Calculated properties

formula	space group	case	method	remark	result
Al5Ni2	-	film with its surfaces parallel to the (001) planes, ~10 Å thick, outermost Al replaced by Ti	LDA	-	E_vac − E_F 3.71 eV
alpha-GeTe	R3m	Fe substituting for Ge, 12.5% Fe	PBEsol	-	net spin magnetization integrated over the cell 3.937 Bohr magnetons; maximum spin magnetic moment on a single atom 3.086 Bohr magnetons
Ga4InNAs4	No. 8	neutral In-on-Ga antisite (site 1 of 4), 30-atom cell, μ_i = μ_i(pure element)	GAM	doubtful: it includes the strain energy of another functional's geometry	formation energy E_f 1.08 eV
Hg2Mg2SeS3	No. 6	-	PBEsol+D3	doubtful: it includes the strain energy of another functional's geometry	mixing enthalpy with respect to Pmn21 MgHgSe2 and Pmn21 MgHgS2 13.87 meV/atom